DFT results

Q: What does r²SCAN-D4/SMD//B3LYP-D4 with no outer waters give for [La(H2O)9]³⁺(aq) + NH3(aq) ⇌ [La(NH3)(H2O)7]³⁺(aq) + 2 H2O (remark: the same calculation in ωB97M-V/SMD missed its lab check; the method's mean absolute error on like measurements is 8.8 log units)?
A: The log₁₀ K_bind (25 °C) is -0.7.

Task: estimate the r²SCAN-D4/SMD//B3LYP-D4 with 12 explicit outer waters result for the aqueous equilibrium [Al(H2O)6]³⁺ + C3H6NO2⁻ ⇌ [Al(C3H7NO2)(OH)(H2O)4]²⁺ + H2O (ligand, in any protonation state: β-alaninate) (remark: the same calculation in ωB97M-V/SMD missed its lab check; the method's mean absolute error on like measurements is 1.9 log units).
Answer: log₁₀ K_bind (25 °C) 5.4

Q: What does PBE0-D3(BJ)/SMD//B3LYP-D4 with 12 explicit outer waters give for the aqueous equilibrium [Ni(H2O)6]²⁺ + C6H5O7³⁻ ⇌ [Ni(C6H5O7)(H2O)3]⁻ + 3 H2O (ligand, in any protonation state: citrate) (remark: the same calculation in ωB97M-V/SMD missed its lab check; the method's mean absolute error on like measurements is 2.2 log units)?
A: The log₁₀ K_bind (25 °C) is 15.2.

Q: What does ωB97M-V/C-PCM//B3LYP-D4 with no outer waters give for [Cu(H2O)6]²⁺ + C2H3N ⇌ [Cu(C2H3N)(H2O)5]²⁺ + H2O in water (ligand, in any protonation state: acetonitrile) (remark: the same calculation in ωB97M-V/SMD missed its lab check)?
A: The log₁₀ K_bind (25 °C) is -0.3.

Task: estimate the PBE0-D3(BJ)/SMD//B3LYP-D4 with 12 explicit outer waters result for the aqueous-phase ligand exchange equilibrium [Fe(H2O)6]³⁺ + CH4N2S ⇄ [Fe(CH4N2S)(H2O)5]³⁺ + H2O (ligand, in any protonation state: thiourea) (remark: the same calculation in ωB97M-V/SMD missed its lab check; the method's mean absolute error on like measurements is 2.2 log units; a structure keeps a stray imaginary mode).
Answer: log₁₀ K_bind (25 °C) 0.6

Q: What does PBE0-D3(BJ)/SMD//B3LYP-D4 with 12 explicit outer waters give for [TiF2(H2O)4]²⁺ + F⁻ = [TiF3(H2O)3]⁺ + H2O in aqueous solution (remark: the same calculation in ωB97M-V/SMD missed its lab check; the method's mean absolute error on like measurements is 2.2 log units)?
A: The log₁₀ K_bind (25 °C) is 6.6.

Q: What does ωB97M-V/SMD//B3LYP-D4 with no outer waters give for the aqueous equilibrium [Cu(HO2)2(H2O)3] + HO2⁻ ⇌ [Cu(HO2)3(H2O)]⁻ + 2 H2O (ligand, in any protonation state: peroxide) (remark: this method missed its lab check; the method's mean absolute error on like measurements is 8.1 log units)?
A: The log₁₀ K_bind (25 °C) is 9.7 and the standard Gibbs free energy of reaction at 25 °C is -55.2 kJ mol⁻¹.

Task: estimate the LC-ωPBE-D3(BJ)/SMD//B3LYP-D4 with no outer waters result for F⁻ binding to [FeF2(H2O)4]⁺ in water (giving [FeF3(H2O)3] + H2O) (remark: the same calculation in ωB97M-V/SMD missed its lab check; the method's mean absolute error on like measurements is 8.8 log units).
Answer: log₁₀ K_bind (25 °C) 17.4

Task: estimate the PBE0-D3(BJ)/SMD//B3LYP-D4 with 12 explicit outer waters result for the aqueous equilibrium [Cu(H2O)6]²⁺ + H2PO2⁻ ⇌ [Cu(H2PO2)(H2O)5]⁺ + H2O (ligand, in any protonation state: hypophosphite) (remark: the same calculation in ωB97M-V/SMD missed its lab check; the method's mean absolute error on like measurements is 2.2 log units).
Answer: log₁₀ K_bind (25 °C) 3.4

Task: estimate the r²SCAN-D4/SMD//B3LYP-D4 with no outer waters result for the formation of [Zn(C2H3O2)(H2O)5]⁺ from [Zn(H2O)6]²⁺ and C2H3O2⁻ with release of H2O in aqueous solution (ligand, in any protonation state: acetate) (remark: the same calculation in ωB97M-V/SMD missed its lab check; the method's mean absolute error on like measurements is 8.8 log units).
Answer: log₁₀ K_bind (25 °C) 7.9

Task: estimate the DLPNO-CCSD(T)/CBS//B3LYP-D4 plus ωB97M-V/SMD solvation with no outer waters result for the aqueous equilibrium [In(H2O)6]³⁺ + C4H13N3 ⇌ [In(C4H13N3)(H2O)3]³⁺ + 3 H2O (ligand, in any protonation state: diethylenetriamine) (remark: the same calculation in ωB97M-V/SMD missed its lab check; the method's mean absolute error on like measurements is 9.5 log units).
Answer: log₁₀ K_bind (25 °C) 27.5

Task: estimate the DLPNO-CCSD(T)/CBS//B3LYP-D4 plus ωB97M-V/SMD solvation with no outer waters result for the aqueous equilibrium [Ga(H2O)6]³⁺ + H3SiO4⁻ ⇌ [Ga(H3SiO4)(H2O)5]²⁺ + H2O (ligand, in any protonation state: silicate) (remark: the same calculation in ωB97M-V/SMD missed its lab check; the method's mean absolute error on like measurements is 9.5 log units).
Answer: log₁₀ K_bind (25 °C) 20.5

Q: What does LC-ωPBE-D3(BJ)/SMD//B3LYP-D4 with no outer waters give for the formation of [RuF4(H2O)2]⁻ from [RuF3(H2O)3] and F⁻ in water with release of H2O (remark: the same calculation in ωB97M-V/SMD missed its lab check; the method's mean absolute error on like measurements is 8.8 log units)?
A: The log₁₀ K_bind (25 °C) is 11.8.

Q: What does r²SCAN-D4/SMD//B3LYP-D4 with 12 explicit outer waters give for [Co(H2O)6]²⁺ + C3H4N2 ⇌ [Co(C3H4N2)(H2O)5]²⁺ + H2O in water (ligand, in any protonation state: imidazole) (remark: the same calculation in ωB97M-V/SMD missed its lab check; the method's mean absolute error on like measurements is 1.9 log units)?
A: The log₁₀ K_bind (25 °C) is 4.3.

Task: estimate the PBE0-D3(BJ)/SMD//B3LYP-D4 with no outer waters result for the formation of [RuF5(H2O)]⁻ from [RuF4(H2O)2] and F⁻ in water with release of H2O (remark: the same calculation in ωB97M-V/SMD missed its lab check; the method's mean absolute error on like measurements is 8.8 log units).
Answer: log₁₀ K_bind (25 °C) 16.4

Task: estimate the ωB97M-V/SMD//B3LYP-D4 with 12 explicit outer waters result for the aqueous equilibrium [Ru(H2O)6]³⁺ + CO3²⁻ ⇌ [Ru(HCO3)(OH)(H2O)4]⁺ + H2O (ligand, in any protonation state: carbonate) (remark: this method missed its lab check; the method's mean absolute error on like measurements is 1.8 log units).
Answer: log₁₀ K_bind (25 °C) 14.1 and standard Gibbs free energy of reaction at 25 °C -80.5 kJ mol⁻¹